DFT (r2SCAN) gives an H atom (of a hydroxyl; nearest O at 0.969 and 2.19 Å; its O has Ga at 2.24 Å (which has 6 O), In at 2.26 Å (5 O), In at 2.28 Å (6 O)) at interstitial H (charge -1; as a hydroxyl; nearest metals Ga at 2.4 Å, In at 2.6 Å, In at 2.7 Å, In at 2.8 Å and In at 2.9 Å) in a-In-Ga-O (cation ratio In:Ga = 3:1) (remark: such values missed their lab check, which had only other elements; a learned potential made the glass; metals trap two of the electrons, and in HSE06 such forms are almost never as stable as charge +1; includes a lasting rearrangement of the glass) a ²H NMR quadrupolar coupling parameter C_Q of 0.286 MHz and an asymmetry parameter η of the electric field gradient tensor of 0.03.